First-principles data

HSE12s+SOC predicts that Sb2Se2Te (space group R-3m, rhombohedral) (-2% uniaxial strain along [11-20]) has a calculated band-gap energy of 0.4 eV. BEEF-vdW gives the molybdenum tin antimonide Mo2Sn3Sb (space group Fmm2, orthorhombic) a calculated band-gap energy of 0.0 eV. r²SCAN gives SnGe5C2 (space group R3m, rhombohedral) (-0.75% biaxial strain in the (0001) plane) a calculated band-gap energy of 0.0 eV. HSE12 predicts that HfTaSi (space group P4/nmm) has a calculated band-gap energy of 0.0 eV.